First-principles data

When the second intermediate in the aqueous cleavage of the Ge-Ge bond of Ge(GeH3)(OH)F-GeH3 (a cluster model of germanium) by HF2⁻ (3 further explicit waters, etchant at 1 mol/L, associative path; at this point: with the bond broken and a new group on the center) is calculated with ωB97M-V/SMD//B3LYP-D4, the central Ge atomic charge (IAO) is 1.43 e and the IAO charge q(Ge) of the leaving atom is -0.39 e.
We ran ωB97M-V/SMD//B3LYP-D4 on the second intermediate in the aqueous cleavage of the Ge-Ge bond of GeH2(OH)-GeH3 (a cluster model of germanium) by water (helped by NH3) (3 further explicit waters, etchant at 1 mol/L, associative path; at this point: with the bond broken and a new group on the center) and found that its central Ge atomic charge (IAO) is 1.16 e and its IAO charge q(Ge) of the leaving atom is -0.39 e.
We ran ωB97M-V/SMD//B3LYP-D4 on the second intermediate in the aqueous cleavage of the Ge-H bond of GeH3-H by OH⁻ with N(CH3)4⁺ (3 further explicit waters, etchant at 1 mol/L, its parts already together, associative path; at this point: with the bond broken and a new group on the center) and found that its central Ge atomic charge (IAO) is 0.81 e, its IAO charge q(H) of the leaving atom is -0.53 e and its Wiberg index of the Ge–O bond just formed is 0.76.
We ran ωB97M-V/SMD//B3LYP-D4 on the second intermediate in the aqueous cleavage of the Ge-Si bond of GeH(SiH3)(OH)-SiH3 (a cluster model of SiGe) by water (helped by H3PO4) (3 further explicit waters, etchant at 1 mol/L, direct path with no adduct; at this point: with the bond broken and a new group on the center) and found that its central Ge atomic charge (IAO) is 0.98 e and its IAO charge q(Si) of the leaving atom is -0.22 e.
We ran ωB97M-V/SMD//B3LYP-D4 on the first intermediate in the aqueous oxidation of the Ge-Si bond of Ge(OH)F2-SiH3 (a cluster model of SiGe) by peracetic acid (3 further explicit waters, etchant at 1 mol/L, multistep oxidation; at this point: with the bond broken and nothing in its place) and found that its central Ge atomic charge (IAO) is 0.93 e and its IAO charge q(Si) of the leaving atom is 1.00 e.
We ran ωB97M-V/SMD//B3LYP-D4 on the second intermediate in the aqueous cleavage of the Ge-Ge bond of Ge(OGeH3)2(GeH3)-GeH3 (a cluster model of germanium under its native oxide) by water (3 further explicit waters, in pure water, associative path; at this point: with the bond broken and a new group on the center) and found that its central Ge atomic charge (IAO) is 1.31 e and its IAO charge q(Ge) of the leaving atom is -0.38 e.
We ran ωB97M-V/SMD//B3LYP-D4 on the second intermediate in the aqueous cleavage of the Ge-Ge bond of Ge(GeH3)2(OH)-GeH3 (a cluster model of germanium) by NH2O⁻ (3 further explicit waters, etchant at 1 mol/L, associative path; at this point: with the bond broken and a new group on the center) and found that its central Ge atomic charge (IAO) is 0.88 e and its IAO charge q(Ge) of the leaving atom is -0.38 e.